DFT results

Task: estimate the PBEsol result for CrMgO3 (R-3, no. 148).
Answer: S-wave velocity of the polycrystalline material 4.268 km s⁻¹ and Debye temperature ΘD from the average sound velocity 666.0 K

Task: estimate the PBEsol result for Sr2V2O7 (C2/m).
Answer: S-wave velocity of the polycrystalline material 2.555 km s⁻¹ and Debye temperature ΘD from the average sound velocity 337.2 K

Task: estimate the PBEsol result for Zn2BeSSe2 (Imm2, no. 44).
Answer: S-wave velocity of the polycrystalline material 2.792 km s⁻¹ and Debye temperature ΘD from the average sound velocity 344.8 K

Task: estimate the PET-MAD-S 1.6 (machine-learned potential) result for Ta4Nb3VW4Mo4 (Amm2).
Answer: S-wave velocity of the polycrystalline material 2.195 km s⁻¹ and Debye temperature ΘD from the average sound velocity 287.4 K

Task: estimate the MACE-MPA-0 (machine-learned potential) result for Zn2Sr4Sb3P (Cm, no. 8).
Answer: S-wave velocity of the polycrystalline material 1.969 km s⁻¹ and Debye temperature ΘD from the average sound velocity 208.8 K

Task: estimate the EAM (force field) result for Au3AgPt4W4 (I4mm, no. 107) (remark: doubtful: it relaxed to a cell whose proportions differ from the given one's by over 8%).
Answer: S-wave velocity of the polycrystalline material 1.224 km s⁻¹ and Debye temperature ΘD from the average sound velocity 162.7 K

Task: estimate the PET-MAD-S 1.6 (machine-learned potential) result for WMoNb2Ta8 (I4/mmm, no. 139).
Answer: S-wave velocity of the polycrystalline material 1.794 km s⁻¹ and Debye temperature ΘD from the average sound velocity 230.3 K

Q: What does PET-MAD-S 1.6+D3(BJ) (machine-learned potential) give for CsK2InF4 (Cm)?
A: The S-wave velocity of the polycrystalline material is 1.464 km s⁻¹ and the Debye temperature ΘD from the average sound velocity is 174.4 K.

Q: What does PBEsol give for Hg6CdSeTe4S2 (Cm, no. 8)?
A: The S-wave velocity of the polycrystalline material is 1.378 km s⁻¹ and the Debye temperature ΘD from the average sound velocity is 147.5 K.

Q: What does PET-OMat-S (machine-learned potential) give for Nb4Hf2C3 (C2/m, no. 12)?
A: The S-wave velocity of the polycrystalline material is 2.632 km s⁻¹ and the Debye temperature ΘD from the average sound velocity is 356.8 K.

Q: What does PBEsol give for Li3Al2GaO6 (Cm)?
A: The S-wave velocity of the polycrystalline material is 3.668 km s⁻¹ and the Debye temperature ΘD from the average sound velocity is 559.6 K.

Q: What does r2SCAN give for GaAl3As2PBi (Cm, no. 8)?
A: The S-wave velocity of the polycrystalline material is 2.961 km s⁻¹ and the Debye temperature ΘD from the average sound velocity is 338.1 K.

Q: What does MACE-MPA-0 (machine-learned potential) give for Mn2Li3NaBr4Cl4 (Pm, no. 6)?
A: The S-wave velocity of the polycrystalline material is 1.796 km s⁻¹ and the Debye temperature ΘD from the average sound velocity is 206.8 K.

Q: What does PET-OMat-S+D3(BJ) (machine-learned potential) give for Ga3AlSe4TeS (Pm, no. 6)?
A: The S-wave velocity of the polycrystalline material is 2.084 km s⁻¹ and the Debye temperature ΘD from the average sound velocity is 227.7 K.

Task: estimate the PET-OMAD-S (machine-learned potential) result for Li4Si2Se3S3 (P1).
Answer: S-wave velocity of the polycrystalline material 2.147 km s⁻¹ and Debye temperature ΘD from the average sound velocity 260.7 K

Q: What does PET-OMAD-S (machine-learned potential) give for Ba7SrGe4As8 (P1)?
A: The S-wave velocity of the polycrystalline material is 1.955 km s⁻¹ and the Debye temperature ΘD from the average sound velocity is 207.9 K.

Task: estimate the PBEsol result for La8Sb4AsS3 (C2/m, no. 12).
Answer: S-wave velocity of the polycrystalline material 2.444 km s⁻¹ and Debye temperature ΘD from the average sound velocity 261.7 K

Task: estimate the PBEsol result for Pd2Ca2TeSeO12 (C2, no. 5).
Answer: S-wave velocity of the polycrystalline material 3.260 km s⁻¹ and Debye temperature ΘD from the average sound velocity 467.0 K

Task: estimate the MACE-MPA-0 (machine-learned potential) result for Ir2SbAsTe2 (P2_1, no. 4).
Answer: S-wave velocity of the polycrystalline material 2.663 km s⁻¹ and Debye temperature ΘD from the average sound velocity 316.4 K

Q: What does PET-OMAD-S (machine-learned potential) give for Zn2Sn2PBiSb2 (C2)?
A: The S-wave velocity of the polycrystalline material is 1.876 km s⁻¹ and the Debye temperature ΘD from the average sound velocity is 203.0 K.

Q: What does SevenNet-0 (machine-learned potential) give for La5NO2SeS3 (Cm, no. 8)?
A: The S-wave velocity of the polycrystalline material is 2.372 km s⁻¹ and the Debye temperature ΘD from the average sound velocity is 278.3 K.

Task: estimate the EAM (force field) result for AuCu3Ni2Pt6Co4 (P1, no. 1).
Answer: S-wave velocity of the polycrystalline material 1.849 km s⁻¹ and Debye temperature ΘD from the average sound velocity 266.4 K

Q: What does PBEsol give for HfGeSi2O8 (Cmm2, no. 35)?
A: The S-wave velocity of the polycrystalline material is 4.732 km s⁻¹ and the Debye temperature ΘD from the average sound velocity is 742.4 K.

Q: What does PET-MAD-S 1.6 (machine-learned potential) give for B4AlSb3As2 (Imm2, no. 44)?
A: The S-wave velocity of the polycrystalline material is 3.541 km s⁻¹ and the Debye temperature ΘD from the average sound velocity is 444.7 K.

Task: estimate the PET-OMAD-S (machine-learned potential) result for ordered Ta2.5Nb0.5Si2 (P4/m, no. 83).
Answer: S-wave velocity of the polycrystalline material 3.040 km s⁻¹ and Debye temperature ΘD from the average sound velocity 404.1 K

Task: estimate the PBEsol result for CoPdNi4 (P4mm).
Answer: S-wave velocity of the polycrystalline material 3.217 km s⁻¹ and Debye temperature ΘD from the average sound velocity 478.5 K

Task: estimate the PBEsol result for Sr4As2ClBr (P2/m, no. 10).
Answer: S-wave velocity of the polycrystalline material 2.135 km s⁻¹ and Debye temperature ΘD from the average sound velocity 224.2 K

Task: estimate the HSE06 result for Zn3AuAgRh (I4/mmm, no. 139).
Answer: S-wave velocity of the polycrystalline material 2.036 km s⁻¹ and Debye temperature ΘD from the average sound velocity 275.1 K

Q: What does PET-OMat-S (machine-learned potential) give for AgCo2Nb4 (Cmmm, no. 65)?
A: The S-wave velocity of the polycrystalline material is 2.931 km s⁻¹ and the Debye temperature ΘD from the average sound velocity is 388.9 K.

Q: What does SevenNet-0 (machine-learned potential) give for Cu3Ga3S2O4 (P-1)?
A: The S-wave velocity of the polycrystalline material is 2.190 km s⁻¹ and the Debye temperature ΘD from the average sound velocity is 309.6 K.

Q: What does MACE-MPA-0 (machine-learned potential) give for Ni5FeMn4 (P2/m, no. 10)?
A: The S-wave velocity of the polycrystalline material is 2.946 km s⁻¹ and the Debye temperature ΘD from the average sound velocity is 438.7 K.

Task: estimate the MACE-MPA-0+D3(BJ) (machine-learned potential) result for Bi4Ca4O8I3Br (Cm, no. 8).
Answer: S-wave velocity of the polycrystalline material 1.834 km s⁻¹ and Debye temperature ΘD from the average sound velocity 221.9 K